Calculated properties

PBE+D3 run on LiCuS (P6₃/mmc, no. 194), under biaxial strain of +3% in the (0001) plane, other dimensions fixed finished: harmonic average of the effective mass of holes over crystal directions = 0.265 m_e, E(ε) − E(0) = 20.16 meV per atom, mean in-plane stress (negative in compression) = 6.839 GPa
PBE run on InAl₂Sb₃ (P3m1, no. 156) finished: harmonic average of the effective mass of holes over crystal directions = 0.118 m_e, arithmetic mean of the Voigt and Reuss shear moduli = 25.81 GPa, Young's modulus (Voigt–Reuss–Hill average) = 64.99 GPa, elastic stiffness constant C11 = 83.27 GPa, elastic stiffness constant C12 = 27.75 GPa
PBEsol run on LiInO₂ (I4₁/amd, no. 141), under an applied pressure of 20 GPa (remark: doubtful) finished: harmonic average of the effective mass of holes over crystal directions = 0.724 m_e
r2SCAN+rVV10 run on Pb2ZrSnO6 (P4/mmm) (remark: doubtful) finished: harmonic average of the effective mass of holes over crystal directions = 1.596 m_e
PBEsol run on Al₂O₃ (R3m, no. 160), -1.2% strain applied along the [0001] axis finished: harmonic average of the effective mass of holes over crystal directions = 0.777 m_e, E(ε) − E(0) = 1.595 meV per atom, uniaxial stress (tension positive) = -4.483 GPa
LDA run on HfSnS₄ (P3m1, no. 156), +1.5% [11̄00]/[112̄0] shear strain finished: harmonic average of the effective mass of holes over crystal directions = 0.664 m_e, E(ε) − E(0) = 0.855 meV per atom, shear stress component = 0.842 GPa
PBE run on SrPbSnTiO₆ (I4̄, no. 82), (100) biaxial strain, ε = +0.75% finished: harmonic average of the effective mass of holes over crystal directions = 1.181 m_e
PBEsol run on NaLiB₂Br₈ (Amm2, no. 38) (remark: doubtful) finished: harmonic average of the effective mass of holes over crystal directions = 4.149 m_e
PBEsol run on TaN (I4₁md, no. 109) finished: harmonic average of the effective mass of holes over crystal directions = 0.178 m_e
PBEsol run on Hf₈O₁₃ (R3̄, no. 148), (101̄0) biaxial strain, ε = +0.8% (remark: doubtful) finished: harmonic average of the effective mass of holes over crystal directions = 0.722 m_e
PBE run on Sn2GeSiO8 (C2), -1.5% biaxial strain in the (001) plane, other dimensions held (remark: doubtful) finished: harmonic average of the effective mass of holes over crystal directions = 4.029 m_e
PBEsol run on Li₂TaNbO₆ (R3̄, no. 148) finished: harmonic average of the effective mass of holes over crystal directions = 1.698 m_e, arithmetic mean of the Voigt and Reuss shear moduli = 99.20 GPa, Young's modulus (Voigt–Reuss–Hill average) = 242.9 GPa, elastic stiffness constant C11 = 268.7 GPa, elastic stiffness constant C12 = 50.55 GPa
LDA run on MgCdZnS₃ (P3m1, no. 156) finished: harmonic average of the effective mass of holes over crystal directions = 0.433 m_e
RPBE run on CuGaSSe (Cc) finished: harmonic average of the effective mass of holes over crystal directions = 0.255 m_e
PBEsol run on InTe, 2D slab finished: harmonic average of the effective mass of holes over crystal directions = 0.819 m_e
PBE+D3(BJ) run on ZnGaAlO4 (Imma), +1.2% biaxial strain in the (001) plane (remark: doubtful) finished: harmonic average of the effective mass of holes over crystal directions = 1.535 m_e
LDA run on SnCdSeTe (Pmn2₁, no. 31) (remark: doubtful: the gap is so narrow that the bands may be inverted) finished: harmonic average of the effective mass of holes over crystal directions = 0.380 m_e
r2SCAN run on ZnO (F-43m), +1.8% shear strain between [001] and [110] finished: harmonic average of the effective mass of holes over crystal directions = 0.501 m_e, E(ε) − E(0) = 0.854 meV per atom, shear stress component = 1.243 GPa [experiment: unstrained ZnO (wurtzite, P63mc): hole mass 0.59 m_e]
LDA run on LiGe₃P₃ (Pmc2₁, no. 26) finished: harmonic average of the effective mass of holes over crystal directions = 0.357 m_e
rev-vdW-DF2 run on Pb₂Cd₃S₄Se (Imm2, no. 44), under biaxial strain of +1.5% in the (001) plane, other dimensions fixed finished: harmonic average of the effective mass of holes over crystal directions = 0.913 m_e
LDA run on Al3GaSb2As2 (Cmm2), +3.6% biaxial strain in the (001) plane, other dimensions held (remark: doubtful: the gap is so narrow that the bands may be inverted) finished: harmonic average of the effective mass of holes over crystal directions = 0.091 m_e
PBEsol run on ordered In₀.₅Ga₀.₅N (Cm, no. 8), +5.4% [100]/[010] shear strain finished: harmonic average of the effective mass of holes over crystal directions = 0.136 m_e, E(ε) − E(0) = 8.126 meV per atom, shear stress component = 3.615 GPa
PBE run on Y₃Si₆N₁₁ (P4bm, no. 100), +2% strain applied along the [001] axis finished: harmonic average of the effective mass of holes over crystal directions = 1.549 m_e, E(ε) − E(0) = 4.221 meV per atom, uniaxial stress (tension positive) = 5.756 GPa
WC run on YScInN₃ (I4mm, no. 107) finished: harmonic average of the effective mass of holes over crystal directions = 0.365 m_e